reactant complex of the gas-phase ligand exchange Ru(EtCp)(dmpd) + AlH3 → RuH(dmpd) + AlH2(EtCp), singlet; dmpd: 2,4-dimethylpentadienyl by ωB97M-V//ωB97X-D3(BJ) (remark: not checked against measurements) → enthalpy minus the summed enthalpies of the isolated reactants, all at 298 K -83.3 kJ/mol
reactant complex (RC) for gas-phase formation of MoO(OOSi(OSiH3)3)(OH)Br2 from MoO2Br2 and Si(OOH)(OSiH3)3, singlet; second reactant: a molecular model of a hydroperoxide; surface modeled: silica by PBE0-D3(BJ)//ωB97X-D3(BJ) (remark: not checked against measurements) → enthalpy minus the summed enthalpies of the isolated reactants, all at 298 K -45.7 kJ/mol
an intermediate of the gas-phase ligand exchange NbF5 + TiCl4 → NbClF4 + TiCl3F, singlet, with both the old and the new bonds by r²SCAN-D4//ωB97X-D3(BJ) (remark: not checked against measurements) → enthalpy minus the summed enthalpies of the isolated reactants, all at 298 K -33.4 kJ/mol
reactant complex of the gas-phase reaction RuCp2 + C6H5OH → Ru(OC6H5)Cp + CpH, singlet; second reactant: a molecular model of a phenolic hydroxyl; surface modeled: an oxidised carbon mask, or a resist by r²SCAN-D4//ωB97X-D3(BJ) (remark: not checked against measurements) → enthalpy minus the summed enthalpies of the isolated reactants, all at 298 K -32.7 kJ/mol
gas-phase RhF6 + AlCl3 ligand-exchange product complex before dissociation into RhClF5 and AlCl2F, multiplicity = 4 by PW6B95-D3(BJ)//ωB97X-D3(BJ) (remark: not checked against measurements) → enthalpy minus the summed enthalpies of the isolated reactants, all at 298 K -284.2 kJ/mol
encounter complex of RhCl(CO) and H2O en route to the oxidative-addition product RhH(OH)Cl(CO) in the gas phase, spin multiplicity 3 by PW6B95-D3(BJ)//ωB97X-D3(BJ) (remark: not checked against measurements) → enthalpy minus the summed enthalpies of the isolated reactants, all at 298 K -54.1 kJ/mol
intermediate of the gas-phase abstraction MoO2I2 + SiH3 → MoO2I + SiH3I, doublet, with both the old and the new bonds, off the path by PBE0-D3(BJ)//ωB97X-D3(BJ) (remark: not checked against measurements) → enthalpy minus the summed enthalpies of the isolated reactants, all at 298 K -97.4 kJ/mol
post-reactive complex for Hf(CH3CH2NCH3)4 + SiH3OH → Hf(CH3CH2NCH3)3(OSiH3) + CH3CH2NHCH3 (gas phase), singlet; second reactant: a molecular model of a lone silanol, in its smallest model; surface modeled: silica by ωB97M-V//ωB97X-D3(BJ) (remark: not checked against measurements) → enthalpy minus the summed enthalpies of the isolated reactants, all at 298 K -157.4 kJ/mol